Calculated properties

We ran DFT (PBEsol) on a film, in (100) orientation, of barium thioaluminate (about 8 Å thick (on the ordered crystal's own axes), with Te for the outermost S) and found that its electron affinity (EA) is 3.25 eV.
We ran DFT (r2SCAN) on Sc$_{2}$Hf$_{2}$Zr (space group R$\bar{3}$m) and found that its electronic density of states near the Fermi level (within about 0.2 eV) is 1.458 states/eV per atom.
When a neutral Ir vacancy in Ba2IrO4 (space group I4/mmm) (35-atom cell) is calculated with DFT (r2SCAN), the mean radial displacement of the defect's first coordination shell (positive outward) is 0.231 Å and the maximum displacement of a host atom from its unrelaxed position is 0.362 Å.
When Sr$_{3}$Pb$_{5}$O$_{8}$ (space group Cm) is calculated with r2SCAN+rVV10, the CBM effective mass is 0.38 m₀.
We ran DFT (r2SCAN) on a neutral V$_{Pd}$ center (4-fold site) in La$_{2}$Pd$_{3}$AgP$_{4}$ (space group P$\bar{4}$m2) (40-atom cell, from the pure elements) and found that its formation energy E$_{f}$ is 1.19 eV.
When the (10$\bar{1}$0) surface plane of BaAu$_{5}$ (space group P6/mmm) (12.0 Å film) is calculated with r2SCAN+rVV10 (remark: doubtful), the electronic density of states near the Fermi level (within about 0.2 eV) is 0.372 states/eV per atom.
When a neutral Al$_{P}$ center (site 1 of 3) in Ga$_{6}$Al$_{2}$P$_{3}$As$_{5}$ (space group Pm) (32-atom cell) is calculated with DFT (r2SCAN), the mean radial displacement of the defect's first coordination shell (positive outward) is 0.109 Å and the maximum displacement of a host atom from its unrelaxed position is 0.120 Å.
When an Ag$_{Co}$ center in Co$_{2}$AlSi$_{2}$ (space group P$\bar{3}$m1) (1 in 12) is calculated with rMS-RPBEl, the electronic density of states near the Fermi level (within about 0.4 eV) is 0.263 states/eV per atom.
We ran hybrid DFT (HSE06) on the (1 1 0) surface plane of SrAsH (space group P2$_{1}$/m) (12.6 Å film) and found that its calculated E$_{gap}$ is 1.50 eV.
We ran DFT (PBEsol) on NbMoO$_{4}$ (space group I$\bar{4}$m2) and found that its K$_{0}$ is 207 GPa.
We ran MS1 on a Zr$_{Hf}$ center (next to 2 Au, 6 Hf and 5 Zn) in Hf$_{4}$AuZn$_{3}$ (space group Pmm2) (1 in 16) (remark: doubtful: it includes the strain energy of another functional's geometry) and found that its ΔE$_{sub}$ is -0.17 eV.
We ran DFT (PBEsol) on aluminum monoxycarbide (space group I$\bar{4}$2d) and found that its elastic constant C$_{13}$ is 121.4 GPa, its elastic constant C$_{33}$ is 263.4 GPa, its elastic constant C$_{44}$ is 120.9 GPa and its Poisson's ratio ν$_{H}$ in the Hill approximation is 0.289.
We ran vdW-DF-cx on Al$_{8}$AsSb$_{7}$ (space group P3m1) and found that its calculated widest DOS gap near the Fermi level E$_{F}$ is 0.385 eV and its calculated energy gap between occupied and unoccupied states is 0.385 eV.
When a 2D sheet of platinum disulfide (space group R$\bar{3}$m) (2 layers) is calculated with HSE06+D3, the mean nearest-neighbor separation is 2.369 Å, the out-of-plane distance between the outermost atoms is 8.048 Å and the avg. interlayer spacing is 5.594 Å.
When the (1 0 1) surface plane of K$_{2}$SCl$_{4}$Br$_{2}$ (space group I4/m) (22.7 Å film) is calculated with hybrid DFT (HSE06), the calculated E$_{gap}$ is 2.63 eV.
When a neutral Si vacancy in Ni5Si2 (space group Cccm) (28-atom cell, Si-rich) is calculated with SCAN+rVV10 (remark: doubtful: it includes the strain energy of another functional's geometry), the formation energy E$_{f}$ is 3.53 eV.
When MgHfPt$_{2}$Sb$_{2}$ (space group I$\bar{4}$2d) is calculated with DFT (r2SCAN), the calculated E$_{gap}$ is 0.00 eV.
When β-lead dioxide is calculated with DFT (LDA), the calculated E$_{gap}$ is 0.00 eV. In experiments on PbO2 (P42/mnm), the optical gap is 1.7 eV (β).
When a neutral V$_{Te}$ center (site 1 of 3) in Ti$_{5}$Te$_{8}$ (space group C2/m) (26-atom cell, Te-rich) is calculated with PET-MAD-S 1.6 (machine-learned potential), the formation energy E$_{f}$ is 2.80 eV.
When the (11$\bar{2}$0) surface plane of lanthanum platinum bismuthide (space group P6$_{3}$mc) (9.4 Å film) is calculated with DFT (PBEsol), the surface energy γ is 0.97 J/m^2.
We ran SCAN on the (1 0 0) surface plane of KCO$_{2}$H (space group Cmcm) (8.8 Å film) (remark: doubtful: it includes the strain energy of another functional's geometry) and found that its surface energy γ is 0.34 J/m^2.
We ran DFT (r2SCAN) on nickel metavanadate (space group Amm2) and found that its magnetic moment is 0.22 μB per atom.
When Hg substituting for Ag (3-fold site) in Ca2RuAg3O6 (space group C2/m) (1 in 9) is calculated with r2SCAN+D3(BJ) (remark: not the ground state), the net magnetic moment of the simulation cell (spin only) is 8 Bohr magnetons and the highest spin moment of any atom is 1.739 Bohr magnetons.
When TiRuRhZn (space group P4mm) is calculated with DFT (r2SCAN), the electronic density of states near the Fermi level (within about 0.2 eV) is 0.485 states/eV per atom and the Fermi velocity averaged over the Fermi surface is 4.257 10⁵ m/s.
When the (11-20) surface of ZrCuGa (space group P-6m2) (4.1 Å film) is calculated with HISS, the WF is 4.14 eV.
When a neutral Cu$_{P}$ center in YCuP (space group P6$_{3}$/mmc) (24-atom cell, from the pure elements) is calculated with MACE-MPA-0 (machine-learned potential), the formation energy E$_{f}$ is 2.61 eV.
We ran r2SCAN+D3(BJ) on a neutral V$_{Cu}$ center in Cu$_{6}$NbO$_{8}$ (space group Fm$\bar{3}$m) (30-atom cell) and found that its electronic density of states near the Fermi level (within about 0.4 eV) is 0.404 states/eV per atom.
We ran r2SCAN+rVV10 on a Ga$_{Ge}$ center (site 1 of 2) in Fe$_{2}$AlGe (space group Pm$\bar{3}$m) (1 in 8) (remark: doubtful) and found that its spin polarisation in the vicinity of the Fermi level is -26.77 %, its net magnetic moment of the simulation cell (spin only) is 3.952 Bohr magnetons and its highest spin moment of any atom is 1.144 Bohr magnetons.
We ran DFT (r2SCAN) on the (1 1 0) surface plane of TiSnS$_{2}$Se$_{2}$ (space group Imm2) (15.3 Å film) and found that its mean nearest-neighbor separation is 2.462 Å, its film thickness (nucleus to nucleus) is 13.75 Å and its smallest interatomic separation is 2.272 Å.
When La substituting for Sr in Ba5Sr4Ca4 (space group P-1) (1 in 8) is calculated with DFT (r2SCAN), the a is 4.839 Å, the b lattice parameter is 12.59 Å, the unit cell dimension c is 12.07 Å, the mean dopant-site bond length (CN = 14) is 4.341 Å and the relative change in mean atomic volume is -1.933 %.
We ran r2SCAN+rVV10 on a neutral Cd$_{Pb}$ center (next to 5 S and 1 Te) in Pb$_{2}$Cd$_{2}$S$_{3}$Te (space group P1) (32-atom cell, from the pure elements) and found that its formation energy E$_{f}$ is -0.02 eV.
We ran OFR2 on Zn substituting for Cu in GdAuCu4 (space group F-43m) (1 in 16) and found that its electronic density of states near the Fermi level (within about 0.4 eV) is 0.475 states/eV per atom, its spin polarisation in the vicinity of the Fermi level is -8.18 %, its net magnetic moment of the simulation cell (spin only) is 28.44 Bohr magnetons and its highest spin moment of any atom is 6.681 Bohr magnetons.